| compound | symmetry | case | functional | remark | result |
|---|---|---|---|---|---|
| monoclinic SnSSe | P2/m | under uniaxial strain of +1% in the [001] direction | r2SCAN+D3(BJ)-ATM | - | energy difference ΔE with respect to the unstrained lattice 0.835 meV per atom; stress along the uniaxial loading direction (positive for tension) 1.072 GPa |
| trigonal Fe2Ni | P-3m1 | -0.75% biaxial strain parallel to (10-10) | PBEsol | - | average DOS within approximately ±0.2 eV of the Fermi level 1.323 states/eV per atom; Fermi velocity averaged over the Fermi surface 2.573 10⁵ m/s; max. atomic spin moment ms 2.387 Bohr magnetons; energy difference ΔE with respect to the unstrained lattice 1.385 meV per atom; average in-plane stress (σxx + σyy)/2 (tensile > 0) -2.312 GPa |
| monoclinic PbHfTa2Se8 | Cm | - | PBE | - | volume 29.7 Å3/atom |
| monoclinic As3Sb | Pm | at 1 GPa | PET-OMAD-S+D3(BJ) (machine-learned potential) | - | lowest ω_opt(Γ) (< 0 if imaginary) 75.35 cm⁻¹ |
| cubic FePtPd2 | Fm-3m | at 2 GPa | PBEsol | - | volume 14.2 Å3/atom |
| monoclinic HfZrTi2O8 | C2/m | - | r2SCAN+D3(BJ) | doubtful | hole conductivity effective mass (directional harmonic mean) 0.909 m0 |
| rutile TaO2 | P42/mnm | - | LAK | - | average DOS within approximately ±0.2 eV of the Fermi level 0.350 states/eV per atom |
| orthorhombic NbRuRhCo | Pmmm | - | PBEsol | - | longest Ru bond length in the first coordination shell 2.679 Å |